First-principles data

near-interface C dangling bond with three Si back-bonds at SiO$_{2}$ on both polar faces of 4H-SiC, in model 3, 0.9 Å from the SiO$_{2}$/4H-SiC(000$\bar{1}$) C-face interface (interface 2), on the 4H-SiC side
functional: HSE
remark: one site in one model; one charge is only metastable; this method failed its lab check
trap energy E$_{T}$ − E$_{V}$ for the +1/0 transition, with E$_{V}$ of 4H-SiC: -0.15 eV